DFT-r2SCAN gives SnIn3O6 (space group #148) a r2SCAN plasma frequency of 3.54 eV, an electrical resistivity of a square nanowire 8 nm wide at room temperature (r2SCAN) of 56.6 uOhm cm, a r2SCAN electron-phonon resistivity at 77 K in the Ziman approximation of 0.86 uOhm cm, a r2SCAN Drude scattering time τ at room temperature of 23.1 fs, a r2SCAN phonon-limited TCR at room temperature of 0.478 % per K and a maximum-to-minimum directional resistivity ratio of 1.02. DFT-r2SCAN predicts that the (100) surface of CoAl6 (space group Cmcm) (no spin) has a surface formation energy of 1.08 J/m^2. DFT-r2SCAN gives FeB2 (space group Pnma) an E_form of -0.14 eV atom⁻¹. DFT-r2SCAN predicts that GaNi3Mn (space group #87) has a volume per atom of 11.6 Å³ per atom. DFT-r2SCAN gives GaCu3 (space group #225) a net magnetic moment μ of 0.00 μ_B/atom. Boltzmann equation in PBEsol predicts that ZnGeAsP (space group I212121) (temperature: 300) has an average lattice thermal conductivity at room temperature from the Boltzmann transport equation (PBEsol) of 20.21 W m⁻¹ K⁻¹, a PBEsol Boltzmann-transport lattice thermal conductivity κl along the lowest-κ direction at room temperature of 19.43 W m⁻¹ K⁻¹, a max/min anisotropy ratio of κ_lat at room temperature from Boltzmann transport calculations using the PBEsol functional of 1.10, a mean frequency-normalised phonon broadening at room temperature from Boltzmann transport with the PBEsol functional of 0.80 % and a κC/(κP + κC) at room temperature (PBEsol phonon BTE) of 1.00 %. anisotropic Eliashberg theory in r²SCAN predicts that In3Pd2K (space group #63) has an anisotropic Eliashberg Tc (r2SCAN, with any spin-orbit correction) of 0.3 K. DFT-HSE06 predicts that InCd2AgS4 (space group #8) has a theoretical Eg^dir of 1.23 eV. isotropic Eliashberg theory in r²SCAN gives AlMoSi (space group #153) a superconducting transition temperature from isotropic Eliashberg theory of 0.5 K. r²SCAN+rVV10 predicts that ZrHfS2 (space group #166) has a net magnetic moment μ of 0.00 μ_B/atom. DFT-r2SCAN predicts that the (100) facet of monoclinic Ga2Se3 (remark: may be polar) has a surface formation energy of 0.47 J/m^2. r²SCAN with the coupling to phonons predicts that HfCuSiAs (space group P4/nmm) has a r2SCAN Sommerfeld coefficient of 1.62 mJ/(mol K²). r²SCAN0 predicts that InSc3Se6 (space group #146) has a theoretical E_gap of 2.63 eV. phonons at Γ and the response to a field (r²SCAN+rVV10) gives LaF3 (space group #194) a total (electronic + ionic) dielectric constant passed to AMSET of 15.3 and an effective polar phonon energy of 50 meV. r²SCAN+rVV10 predicts that Nb2S9 (space group #2) has a mass density of 3.20 g/cm^3, an energy relative to competing phases of 26 meV per atom and a crystal binding energy relative to isolated atoms of 4.43 eV atom⁻¹. Boltzmann transport at a constant relaxation time (r²SCAN's bands fitted to HSE06's, with spin-orbit coupling) predicts that SnBi2Te4 (space group #166) (temperature: 600, bands: hse06, doping: 20) has a constant-relaxation-time thermoelectric power for 10²⁰ holes/cm³ at 600 K of 171 μV/K, a transport effective mass of holes for p = 10²⁰ cm⁻³ at 600 K of 0.17 m0, a complexity factor Nv*K* at a hole doping level of 10²⁰ cm⁻³ and T = 600 K of 11.0, a p-type PF_max (600 K, τ = 10 fs) of 59.3 μW/(cm K²), a peak thermoelectric power factor (PF) for holes along the most favourable axis at 600 K with a constant relaxation time of 10 fs of 71.4 μW/(cm K²) and a peak σS² along the most favourable axis relative to σS² along the least favourable axis at equal p-type doping (600 K) of 1.7. G0W0 from r²SCAN gives CdSrSb2 (space group #129) (remark: a lower bound) an excited-electron lifetime at 2 eV from one-shot GW of 32.9 fs and an electron inelastic mean free path λ at 2 eV in the G0W0 approximation of 14.7 nm. DFT-r2SCAN gives Ta2InSe4 (space group #187) a mass density of 7.94 g/cm^3, an energy relative to competing phases of 26 meV per atom, a crystal binding energy relative to isolated atoms of 4.85 eV atom⁻¹ and an electronic DOS g(EF) of 0.38 per eV per atom. DFT-r2SCAN predicts that the (100) facet of PtLa2Si2 (space group #12) has an E_vac − EF of 2.70 eV. AMSET (on r²SCAN's bands) gives MgNa2SiO4 (space group #7) a μe in the photodiode of 39.8 cm²/(V s) and a mobility μp of holes in the photodiode material of 0.7 cm²/(V s). linear response in r²SCAN gives Nb5GaB2 (space group I4/mcm) an electron-phonon coupling strength of 0.30. DFT-r2SCAN gives CdMg2N2 (space group #139) a net magnetic moment μ of 0.00 μ_B/atom. phonons alone in r²SCAN, at 300 K gives Bi4Sb3Te (space group #6) an electron MFP at room temperature of 2.25 nm. DFT-r2SCAN gives SrScO4B (space group #62) a bulk modulus B of 121 GPa. r²SCAN+rVV10 predicts that ThOTe (space group #129) has a modulus of rigidity of 55 GPa and an E-modulus of 135 GPa. DFT-r2SCAN gives Cu8KAs4 (space group #87) a volume per atom of 16.4 Å³ per atom. perturbation theory (r²SCAN) gives ZnCd2Te3 (space group #9) (temperature: 900, bands: hse06, carriers: holes, doping: 19) an ε∞ (AMSET input) of 7.6. DFT-r2SCAN gives GaMnV6 (space group #200) a site magnetic moment (max.) of 2.55 Bohr magnetons, a magnetization of 0.02 T, a spin polarization ratio at the Fermi energy (absolute value) of 2 % and an energy of the lowest non-ferromagnetic order relative to the ferromagnetic state of 128 meV per magnetic atom. an optimally tuned hybrid (PBE-based, with a spin-orbit correction) gives cubic Lu2O3 an excess of the minimum direct energy gap over Eg as predicted by the optimally tuned hybrid of 0.00 eV. anisotropic Eliashberg theory in r²SCAN gives Sc3SbTe2 (space group #15) a r2SCAN superconducting critical temperature from the anisotropic Eliashberg equations of 0.1 K. DFT-r2SCAN gives BaAg4Al6 (space group P-6m2) an E_form of -0.16 eV atom⁻¹. DFT-r2SCAN gives MgLaCaSbO6 (space group #4) a net magnetic moment μ of 0.00 μ_B/atom.